Simulation summary

We ran DFT (PBEsol) on CsLiZrF6 (P312) ((0001)-plane biaxial strain: +3%, cell clamped out of plane) and found that its hole effective mass mh* harmonically averaged over directions is 2.953 m₀, its E_strain is 5.558 meV atom⁻¹ and its half-trace of the in-plane stress tensor (compression negative) is 1.519 GPa.

We ran r2SCAN meta-GGA on Ag2Sc2Te3Se (Pc) (remark: doubtful: two programs disagree under PBEsol) and found that its hole effective mass mh* harmonically averaged over directions is 1.234 m₀.

We ran AM05 on Na2GaH5 (P4/mmm) (remark: doubtful: the gap is so narrow that the bands may be inverted) and found that its hole effective mass mh* harmonically averaged over directions is 0.754 m₀.

When C18H16S2 (P21/c) (at p = 4.5 GPa) is calculated with HSE06+D3(BJ) (remark: doubtful), the hole effective mass mh* harmonically averaged over directions is 2.371 m₀.

When Tl4WO5 (I4) is calculated with MGGAC (remark: doubtful), the hole effective mass mh* harmonically averaged over directions is 0.708 m₀.

When Cd4SnSe5 (I-4) is calculated with DFT-LDA (remark: doubtful), the hole effective mass mh* harmonically averaged over directions is 4.978 m₀.

When SrTaNO2 (Pmc21) (+2% [010] uniaxial strain, lateral dimensions fixed) is calculated with r2SCAN meta-GGA (remark: doubtful), the hole effective mass mh* harmonically averaged over directions is 0.704 m₀.

We ran HSE06 hybrid DFT on NaCdBr3 (R-3) (remark: doubtful) and found that its hole effective mass mh* harmonically averaged over directions is 1.405 m₀.

We ran r2SCAN meta-GGA on CHP5O3 (Cc) (remark: doubtful) and found that its hole effective mass mh* harmonically averaged over directions is 1.393 m₀.

We ran TASK on LiC2N3 (Cmcm) (remark: doubtful) and found that its hole effective mass mh* harmonically averaged over directions is 2.525 m₀.

We ran DFT (PBEsol) on In4GaScP6 (Pmm2) and found that its hole effective mass mh* harmonically averaged over directions is 0.316 m₀.

When tetragonal CaTiO3 (I4/mcm) (+1.6% uniaxial strain parallel to [100]) is calculated with r2SCAN meta-GGA (remark: doubtful), the hole effective mass mh* harmonically averaged over directions is 1.890 m₀.